First-principles data

We ran HSE on an In-on-P antisite defect in zinc-blende InP (F-43m, No. 216) (charge +2, spin 1, about C3v symmetry, nucleus: In with 4 P at 2.54 to 2.57 Å, 6.49 Å from the atom with the most spin, mean of 6 alike) (remark: the ground state is unsure) and found that its Voronoi spin population of the atom is 0.012 electrons, its Ns↑ − Ns↓ in the atom's PAW sphere is 0.002 electrons, its p-orbital spin population in the atom's PAW sphere is 0.009 electrons and its Nd↑ − Nd↓ in the atom's PAW sphere is 0.003 electrons.
We ran r²SCAN on HSE06 geometries on C on Ge's site next to a vacancy of Ge in diamond-cubic Ge (Fd-3m) (at the measured lattice, charge -3, spin 1/2, about Cs symmetry, nucleus: Ge with 3 Ge at 2.50 to 2.51 Å, 4.12 Å from the atom with the most spin, mean of 2 alike) and found that its Voronoi spin population of the atom is 0.009 electrons.
We ran HSE on Ni on Si's site in 3C-SiC (F-43m) (3C polytype, charge -1, spin 3/2, about Td symmetry, nucleus: Si with 4 C at 1.88 to 1.89 Å, 6.16 Å from the atom with the most spin, mean of 12 alike) and found that its Voronoi spin population of the atom is 0.002 electrons and its p-orbital spin population in the atom's PAW sphere is 0.001 electrons.
We ran DD-PBE0 on HSE06 geometries on a F substitutional on O next to a Nb substitutional on Hf in monoclinic HfO2 (P2_1/c, No. 14) (charge 0, spin 1, on the O site with 3 Hf at a mean 2.08 Å, about C1 symmetry, nucleus: Hf with 7 O at 2.05 to 2.26 Å, 3.35 Å from the atom with the most spin) and found that its Voronoi spin population of the atom is 0.007 electrons.